Calculated properties

Task: estimate the r2SCAN meta-GGA result for a Ga atom (bonded to 5 O; to 4 O without the defect; 3.25 Å from the defect) at an O vacancy (charge 0; the missing O was bonded to 1 Ga and 2 Zn; nearest metals Ga at 1.5 Å, Zn at 1.7 Å, Zn at 1.9 Å, Ga at 2.7 Å and Ga at 2.7 Å) in amorphous InGaZnO4 generated with a cooling rate of 270 K/ps (remark: such values missed their lab check; a learned potential made the glass; includes a lasting rearrangement of the glass).
Answer: quadrupole coupling C_Q of ⁷¹Ga -17.1 MHz and field-gradient asymmetry η 0.72

Task: estimate the LAK on r2SCAN geometries result for a Ga atom (bonded to 4 O; to 5 O without the defect; 2.68 Å from the defect) at an O vacancy holding one H (charge +1; as H on metal; the missing O was bonded to 3 Ga; nearest metals Ga at 1.7 Å, Ga at 2.7 Å, Zn at 3.2 Å, Ga at 3.3 Å and Zn at 3.5 Å) in non-crystalline In–Ga–Zn oxide with [In]:[Ga]:[Zn] = 1:2:1 (remark: such values missed their lab check; a learned potential made the glass).
Answer: quadrupole coupling C_Q of ⁷¹Ga -14.5 MHz